First-principles data

compound, symmetry, case, method, remark, result
the reaction Al(Me-amd)Cl2* → AlCl2* + Me-amd* on Al-terminated Ni2Al3(10-11), -, "Me-amd: N,N'-dimethylacetamidinate", RPBE//rev-vdW-DF2, this method puts whole depositions too far uphill, "reaction energy relative to isolated adsorbed species, without coadsorbate interactions -0.58 eV"
amorphous In-Zn oxide (In:Zn = 2:1), -, "O atom (bonded to 2 In and 1 Zn; 2.82 Å from the defect) at an O vacancy with one H 3.7 Å away (charge -1; as H on metal; the missing O was bonded to 1 In and 2 Zn; the metals nearest to the vacant site are Zn at 1.7 Å, In at 1.8 Å, Zn at 1.8 Å, Zn at 3.0 Å and In at 3.4 Å)", r2SCAN, "not checked against measurements; a learned potential made the glass; it may ionize in a larger cell; metals trap two of the electrons, and in HSE06 such forms are almost never as stable as charge +1; without the cell's charged background, about 0.2 eV higher per unit of positive charge; with the core hole its sign may differ", "O 1s XPS binding energy shift (initial-state approximation) referenced to the mean of all O sites in the defect-free film -0.56 eV; ΔEB(O 1s, initial state) with respect to the same site in the defect-free cell -0.16 eV"
"isolated W_ad on Ti(0001) (biaxial tension, ε = 3%)", -, -, transition-state theory on r2SCAN+rVV10, "not checked against measurements; functionals disagree on its spin; the prefactor is assumed, and may be tenfold off", k_hop per path along the easiest direction (T = 25 °C) 4.3e+10 s⁻¹; k_hop per path along the easiest direction (T = 100 °C) 1.5e+11 s⁻¹
C, Fd-3m, "Nb on C's site, charge -1, spin 1, about Td symmetry, nucleus: C with 4 C at 1.54 Å, 4.36 Å from the atom with the most spin, mean of 12 alike", r2SCAN on HSE06 geometries, in a test radical the isotropic part was over 25% off the all-electron value, isotropic HFCC for ¹³C 1.95 MHz; anisotropic ¹³C HFC A_aniso (A∥ = A_iso + 2A_aniso) 0.26 MHz